Calculations on tetragonal KO2 (I4/mmm) with revPBE+D3 yield a μ_spin(O) of 0.32 Bohr magnetons.